First-principles data

* TiAl (P4/mmm), L10 structure, in biaxial tension in (100), equal strains in the plane, free along its normal: r2SCAN (remark: run without spin, though a magnetic state lies lower at the highest stress) ΔV/V0 at 10% biaxial strain 6.7 %, ΔV/V0 at 10.5% biaxial strain 6.7 %, ΔV/V0 at 11% biaxial strain 6.4 %, ΔV/V0 at 12% biaxial strain 4.6 %
* W (Im-3m), ordered alloy with lead at a site fraction x = 1/16 on the tungsten sublattice, neutral W15Pb cell of symmetry Pm-3m, in tension along [100], other stresses relaxed: r2SCAN volume change at 15% tensile strain 4.0 %, volume change at 17.5% tensile strain 4.3 %, volume change at 18.8% tensile strain 4.4 %, volume change at 20% tensile strain 4.2 %
* WSe2 (P6_3/mmc), 2H polytype, in tension along [10-10], other stresses relaxed: r2SCAN+rVV10 volume change at 1% tensile strain 0.6 %, volume change at 2.5% tensile strain 1.6 %, volume change at 5% tensile strain 3.1 %, volume change at 7.5% tensile strain 4.5 %, volume change at 10% tensile strain 6.0 %, volume change at 12.5% tensile strain 7.4 %
* Si (Fd-3m), ordered alloy with nitrogen at a site fraction x = 1/16 on the silicon sublattice, neutral Si15N cell of symmetry R3m, in shear on (111) along [11-2], other stresses relaxed: r2SCAN (remark: the structure may change to another form before the highest stress; the cell distorts with no load, and only one orientation of that was followed) volumetric strain at a shear strain of 16.6% -1.8 %, volumetric strain at a shear strain of 20.1% -2.1 %, volumetric strain at a shear strain of 23.6% -2.6 %, volumetric strain at a shear strain of 27.1% -3.1 %, volumetric strain at a shear strain of 30.6% -3.7 %, volumetric strain at a shear strain of 34.1% -4.4 %